Q: What does MGGAC give for Ti3Pd2Zn (P4mm)?
A: The calculated band gap is 0.00 eV.

Q: What does DFT (LDA) give for In3GaS4 (R3m)?
A: The electron effective mass m* is 0.13 mₑ.

Task: estimate the hybrid DFT (HSE06) result for CaScAu2Ga2 (P-3m1).
Answer: electronic DOS in a window of about ±0.2 eV centered on the Fermi energy 0.334 states/eV per atom

Q: What does DFT (LDA) give for Ti3Co2Cu (P4/mmm) (-3% biaxial strain in the (001) plane)?
A: The electronic DOS in a window of about ±0.2 eV centered on the Fermi energy is 1.396 states/eV per atom and the max. atomic spin moment ms is 0.000 μ_B.

Task: estimate the DFT-PBEsol result for YCo2P2 (I4/mmm).
Answer: lowest Γ-point phonon frequency excluding acoustic modes (imaginary reported as negative) 175.8 cm⁻¹

Measurements on unstrained ZnO (hexagonal, P63mc) find a band gap of 3.35 eV.
Task: estimate the hybrid DFT (HSE06) result for zincite (ZnO) (shear strain of +1.5% between the [0001] and [11-20] directions).
Answer: calculated direct gap Eg,dir 2.489 eV

Task: estimate the MACE-MPA-0 (machine-learned potential) result for VTiSi (I4/mmm).
Answer: lowest Γ-point phonon frequency excluding acoustic modes (imaginary reported as negative) 144.8 cm⁻¹

Q: What does TM give for TiMoCN (Pmm2)?
A: The electronic DOS in a window of about ±0.2 eV centered on the Fermi energy is 0.678 states/eV per atom and the mean carrier speed at the Fermi energy is 2.440 10⁵ m/s.